DFT results

## monoclinic AsGeMo [C2/m, no. 12]
HSE06 results
remark: without scattering by electrons
lattice thermal conductivity κa at 300 K (Boltzmann transport, HSE06 hybrid functional): 13.41 W m-1 K-1
BTE-calculated LTC along the b axis at 300 K using HSE06: 13.77 W m-1 K-1
BTE-predicted c-direction phonon thermal conductivity κph at 300 K in HSE06: 10.97 W m-1 K-1
isotopically pure mean κL at 300 K (HSE06, BTE): 13.09 W m-1 K-1
largest principal value of the lattice thermal conductivity tensor at 300 K (HSE06, phonon BTE): 13.77 W m-1 K-1

## rhombohedral Ba6Bi7O21 [R-3, no. 148]
r2SCAN results
shear modulus μ: 69 GPa
Young's modulus E: 173 GPa

## V2W3Si3C [P63/mcm]
r2SCAN results
TD-DFT reflectivity R at λ = 58.4 nm: 34.2 %
TD-DFT reflectivity R at λ = 30.4 nm: 0.28 %
1/α at 58.4 nm (TDDFT): 8.8 nm
1/α at 30.4 nm (TDDFT): 23.3 nm

## triclinic (PH4)Cl·3HF [P1, no. 1]
HSE06 results
computed bandgap: 7.06 eV

## Tc4Os2CN [P-6m2]
r2SCAN results
magnetic moment: 0.00 μ_B/atom

## monoclinic Na6Pd3S5Te [Cm, no. 8]
rev-vdW-DF2 results
magnetic moment: 0.00 μ_B/atom

## hexagonal As2TaW [P-6m2, no. 187]
r²SCAN, with independent particles results
optical constant k of the film at 193 nm: 2.77
index of refraction of the film at 193 nm: 2.47
absorber thickness for OD = 3 at λ = 193 nm: 37 nm

## hexagonal AcCdIn [P6_3mc, no. 186], (10-13) surface plane
r²SCAN+rVV10 results
surface energy per unit area: 1.07 J/m²

## AgAs2 [P21/c], temperature: 300, mass of: Ag, mass: 63.5
Boltzmann equation in r²SCAN, with Ag's mass set to 63.5 results
κl,avg (300 K, BTE, r2SCAN, mass of one element modified): 1.21 W m-1 K-1
largest principal value of the r2SCAN BTE lattice thermal conductivity tensor at 300 K with the mass of one element artificially altered: 1.57 W m-1 K-1
r2SCAN BTE phonon thermal conductivity κph in the direction of poorest heat conduction at 300 K, with one element assigned a different mass: 0.92 W m-1 K-1
κL,max/κL,min at 300 K (r²SCAN, BTE, mass of one element modified): 1.70
mean phonon thermal conductivity of the isotopically pure crystal at 300 K from the Boltzmann transport equation in r2SCAN, with the mass of one element altered: 1.21 W m-1 K-1
average frequency-normalised phonon broadening at 300 K from Boltzmann transport in r2SCAN with a modified mass for one element: 6.16 %

## tetragonal In2O6Sr3 [I4/mmm, no. 139], gap: G0W0
the Bethe-Salpeter equation (on r²SCAN's bands) results
BSE binding energy of the lowest singlet exciton: 0.292 eV
energy of the first bright exciton relative to the lowest singlet: 0.000 meV
E(first non-dark singlet) − E(S1): 0.000 meV
total oscillator strength density of the lowest-lying bright exciton: 0.30 per nm³
oscillator strength of the first bright exciton along its strongest polarization direction: 0.9 per nm³
energy of the lowest singlet exciton relative to the lowest triplet: 45.3 meV

## rhombohedral Ba4MgNb2O12Ti [R-3m, no. 166]
Meep, on r²SCAN with the gap of HSE06 results
wire-grid PER at 193 nm: 37.2 dB
pass-axis transmittance of the wire grid at 193 nm: 27 %

## orthorhombic BF7S [I222, no. 23], (100) surface plane
r²SCAN+rVV10 results
surface energy per unit area: 0.06 J/m²